Computed values

Mg$_2$ZnHgSe$_4$ [Cm], under uniaxial strain of +2% in the [100] direction, other dimensions fixed by HSE06 → mean distance to the nearest neighbour 2.553 Å, shortest distance from Se to its first shell of neighbours 2.498 Å, longest distance from Se to its first shell of neighbours 2.694 Å
Al$_5$P$_2$AsSb$_2$ [Cm] by PET-OMAD-S (machine-learned potential) → longitudinal speed of sound in a polycrystal 5.594 km/s, transverse speed of sound in a polycrystal 3.123 km/s, elastic Debye temperature 358.9 K